Simulation summary

With r2SCAN ΔSCF on r2SCAN+rVV10 geometries, we obtain for an F atom (bonded to C; one of 6 alike) of intact adsorbed hexafluoroacetylacetone (enol) on hydroxylated hexagonal La2O3(0001) surface at a coverage of 10.0 OH nm⁻² (surface concentration Γ = 0.83 nm⁻²) (remark: its lab check passed, but had no case like this; one of several forms of this termination; the surface is metastable, as it has a lower form; a bond of the surface opens; a little less sure, as it converged slowly) an EB(F 1s) (adsorbate-free surface E_vac = 0, calibrated to one experimental line) of 692.04 eV. Calculations on Sc migration by the vacancy mechanism in Nb2N in P-31m (on Nb's site, paired with a vacancy of Nb) with PBEsol on r2SCAN geometries (remark: not checked against measurements; activation energies built on it missed their lab check) yield a migration barrier within the (001) plane of 3.22 eV, an upper bound on the 3D migration barrier of 3.71 eV and a highest saddle-point energy for solute jumps, relative to the most stable solute–vacancy pair of 2.35 eV. With hybrid DFT (HSE06), we obtain for a complex of substitutional B on the Ga site and substitutional Li on the Ga site in GaN (total magnetic moment 1 μB for q = +1 and 0 μB for q = 0, metastable configuration at q = +1) (remark: the same atoms are lower as another defect; such energies were too low in their lab check) an Eem for electron capture at q = +1 (vertical, if radiative) of 2.15 eV and a vertical optical transition energy for hole ionization at q = +1 of 1.06 eV. Calculations on the reaction MoH2(EtCp)2* → MoH2(EtCp)* + (EtCp)* on Mo(110) precovered with 1.7 (EtCp) per nm² (1.75 nm² cell) with harmonic transition-state theory on optB88-vdW//rev-vdW-DF2 (remark: the same calculation in rev-vdW-DF2 missed its lab check on clean surfaces' barriers; only an estimate, as no saddle converged; may be too fast, as any rise to the separated fragments isn't counted) yield a log10 of the reactive sticking coefficient at 300 °C, neglecting site blocking by the layer of 0.0. With r2SCAN+rVV10, we obtain for NaTaO3 with the perovskite structure (coherently strained (111) film, biaxial ε∥ = 0%, P21/c symmetry, referred to pseudocubic axes with c ≥ b ≥ a) (remark: not checked against measurements; functionals give different space groups) a unit cell parameter a of 3.857 angstrom, a length of lattice vector b of 3.857 angstrom, a unit-cell edge length c of 3.877 angstrom, a volume per formula unit of 57.67 Å^3, a mean bridging-anion bond angle between neighbouring octahedra of 155.2 degrees and a maximum absolute deviation of the lattice angles α, β, γ from 90° of 0.3 degrees. Calculations on sphalerite-type AlN with Li and Ta occupying 16.7% and 16.7% of the cation sublattice, respectively (zero stress, one Al32Li8Ta8N48 special quasirandom structure (SQS)) with r2SCAN+rVV10 yield an ECN of N of 3.8 and a mean N bond length of 1.918 angstrom. Calculations on substitutional Ba on the Li site in ferroelectric LiNbO3 with r2SCAN with HSE06 band edges (remark: a further charge may be stable; this method missed its lab check) yield a maximum stable charge state of 1 e and a minimum stable charge state of 0.00 e. Calculations on a complex of substitutional Hf on the In site and F at an interstitial site in monoclinic GaInO4Zn in #10 (ordered-cation cell, In site, coordination number 6 (O), d_avg = 2.19 Å, M = 1 μB (q = +1), M = 0 μB (q = 0), metastable at q = 0) with HISS + one-dimensional multiphonon theory with HSE06 coupling (remark: from an extrapolated curve; other routes probably dominate; such values missed their lab check badly, and real capture can be far faster) yield a σp(T = 300 K) for direct multiphonon capture of a hole at a defect of charge 0 of 2.3e-17 cm². With r2SCAN+rVV10, we obtain for a 3-atom Nb cluster on bare C54-TiSi2(001) (lowest form found, including any reaction with the surface) (remark: this method missed its lab check; may include a change of the surface itself; it reacts with the surface, and a lower structure may well be missing; the thin slab distorts; the surface is metastable, as it has a lower form) an energy per atom to break the cluster up completely into isolated adatoms on the surface of -1.63 eV, a formation energy per metal atom (reference: bulk metal) of -0.30 eV and a binding energy per atom relative to free atoms (positive = bound) of 7.06 eV. Calculations on the reaction Ir(cod)(Cp)* → Ir(cyclo[CCHCHCHCH])(cod)* + H* on Ir(111) precovered with 1.2 (Cp) per nm² (1.61 nm² cell, cod: 1,5-cyclooctadiene) with rev-vdW-DF2 (remark: this method missed its lab check on clean surfaces' barriers; it binds differently on the clean surface) yield a change in transition-state energy from the clean surface, with both energies relative to the gas of 0.41 eV. With harmonic transition-state theory on rev-vdW-DF2, we obtain for the conversion of adsorbed Mo(NH3)Br to adsorbed Mo(HBr)(NH2) on Mo/N-terminated β-Mo2N(001) (remark: this method missed its lab check on barriers; the path's real top is probably higher; only an estimate, as no saddle converged) a log₁₀ of the forward rate constant kf (s⁻¹) at 200 °C of -12.1, a log₁₀ of the forward rate constant kf (s⁻¹) at 300 °C of -7.6, a log₁₀ of the forward rate constant kf (s⁻¹) at 400 °C of -4.4 and a log10 of the reverse rate constant in s⁻¹ at 300 °C of 5.7. Calculations on an isolated slab with 6 metal-atom layers built from bulk P21/c Hf0.5Zr0.5O2 in the (-111) orientation (Hf and Zr in alternate planes, bare, doped with 1 N for O and 1 F for O per 44 Å² cell, dopants in the second cation layer) with LDA on r2SCAN+rVV10 geometries (remark: not checked against measurements) yield a nitrogen dissolution energy (HF + NH3 in, H2O out) of 1.453 eV per N and an E_vac offset change vs. undoped film (dopant-side face − far face) of 0.08 eV. With r2SCAN+rVV10, we obtain for the reaction Zn-O + NH3 → Zn-NH2 + H-O of one molecule with one Zn-O bond in a-ZnSnO3 (for one 1.92 Å Zn–O bond chosen for a low-energy transition state, attacked Zn bonded to 4 O, leaving O bonded to 2 Zn and 1 Sn at 123° and 125° to that bond) (remark: a learned potential made the glass; other bonds change too; the attacked bond doesn't fully break) a ΔZPE of reaction (vs. free molecule + bare glass) of 0.12 eV. Calculations on interfacial B at coincident Mo(110)/TiN(001) (one impurity atom per 0.84 nm², near-coincidence match of 12:10 surface cells, in-plane rotation 26.2°, misfit accommodated by straining TiN -1.9% and -4.1%) with RPBE (remark: the same calculation in r2SCAN missed its lab check; an idealized interface, with no sites tried inside the TiN; the fracture surfaces are metastable) yield a Rice-Wang change in work of separation per solute atom, solute on the TiN fracture surface (negative if embrittling) of 4.05 eV. With r2SCAN on HSE06 geometries, we obtain for substitutional Co on the Ti site in rutile O2Ti in #136 (charge +2, spin 3/2, about Cs symmetry, nucleus: Co with 6 O at 1.81 to 1.91 Å, part of the defect, 1.83 Å from the atom with the most spin) (remark: a lower, rearranged state exists) a Voronoi spin population of the atom of 0.738 electrons. With HSE06+D3(BJ)//r2SCAN+rVV10, we obtain for a single Ir adatom on fluorinated α-Al2O3(0001), with 15.3 bridging F per nm² (unreacted with the surface) (remark: the same calculation in r2SCAN+rVV10 missed its lab check) a single-atom adsorption strength relative to the gas-phase atom (higher = more strongly bound) of 0.35 eV. Calculations on substitutional Au on the Zr site in monoclinic O2Zr (overall spin moment 1 μB when the defect charge is 0, 0 μB when it is -1) with DD-r2SCAN (remark: one charge is never the lowest (negative U); such values missed their lab check) yield a ΔE_rel at q = 0, initial geometry q = -1 of 1.32 eV, a Huang–Rhys factor in charge state 0, starting from the geometry of charge state -1 of 33, an effective phonon energy at charge 0, 0/-1 configuration coordinate of 35 meV, a ΔE_rel at q = -1, initial geometry q = 0 of 1.49 eV, a Huang–Rhys factor in charge state -1, starting from the geometry of charge state 0 of 35 and an effective phonon energy at charge -1, 0/-1 configuration coordinate of 38 meV. With r2SCAN+rVV10, we obtain for HfO2:(Al,V) in the polar Pca2₁ phase, on 6.25% and 6.25% of cation sites respectively (cell relaxed to zero stress, single Hf28Al2V2O64 SQS, all units switched together via the tetragonal structure) (remark: not checked against measurements; the tetragonal structure is distorted) a polarization switching barrier of 27.4 meV per formula unit, an energy of the switched state relative to the initial state, with the dopant sites unchanged of 11.6 meV per formula unit and a spontaneous polarization Ps (half the switched charge along c) of 34.8 μC/cm2. Calculations on a single F atom inserted into amorphous Ru80P20 (average over simulation cells, lowest-energy site half occupied, in equilibrium with F2 treated as an ideal gas) with DFT (r2SCAN) (remark: not checked against measurements; a most stable site has a host atom moved to another place, and a lower one may have been missed; a learned potential made the glass) yield a log₁₀(p/bar) of the gas at 25 °C of -20.6, a log₁₀(p/bar) of the gas at 100 °C of -14.8 and a log₁₀(p/bar) of the gas at 400 °C of -4.6. With DFT (r2SCAN), we obtain for Ti at the coincidence-site interface formed by Ru(0001) and WC-structure TaN(0001) with N termination (one impurity atom per 1.01 nm², near-coincidence match of 16:13 surface cells, in-plane rotation 13.9°, misfit accommodated by straining TaN 2.2% and 2.2%) (remark: this method missed its lab check; an idealized interface, with no sites tried inside the TaN; the fracture surfaces are metastable) a Δ(2γ_int) per solute atom in the Rice-Wang model, solute on the Ru fracture surface (negative = embrittling) of 1.72 eV and a change in ideal work of separation per area, solute remaining on the Ru surface of 0.27 J/m^2. With r2SCAN on HSE06 geometries, we obtain for a complex of an Au substitutional and vanadium at an interstitial site in Si (charge +1, spin 1/2, about C2v symmetry, nucleus: Si with 3 Si at 2.35 to 2.39 Å, 1 V at 2.43 Å and 1 Au at 2.46 Å, 2.43 Å from the atom with the most spin, mean of 2 alike) (remark: the ground state is unsure; may be spin-contaminated) a Voronoi spin population of the atom of -0.106 electrons. With r2SCAN+rVV10, we obtain for polar orthorhombic (Pca21) Hf0.5Zr0.5O2 with Al on 6.25% of the cation sites and P on 6.25% of the cation sites (stress-free, one quasi-random Hf14Zr14Al2P2O64 cell, single domain, axis 1 the long one and 3 along the polarization as counted from fluorite) a clamped-ion C33 of 429 GPa. With DFT (r2SCAN), we obtain for a complex of substitutional Sn on the Hf site and substitutional Sr on the Hf site in monoclinic HfO2 (lowest-energy configuration for each charge state) (remark: not checked against measurements) a relaxation volume in charge state -2 with the Fermi level at the valence band maximum of 16.9 Å^3, a ΔV_rel (q = -2, EF = EC) of 15.2 Å^3, a strain derivative of the defect formation energy, dE_f/dε, for biaxial tension in the (001) plane, q = -2, EF at the VBM of -282 meV/% and a strain derivative of the defect formation energy under uniaxial tension along [100], charge state -2, Fermi level at the VBM of -173 meV/%. With hybrid DFT (HSE06), we obtain for Pb on Ga's site in luzonite Ga3AlAs4 in P-43m (an ordered alloy) (remark: spin-orbit coupling matters here, and is left out; this method missed its lab check) a trap level Et − Ev (0/+) of 1.35 eV and a trap depth Ec − Et (0/+) of 0.32 eV.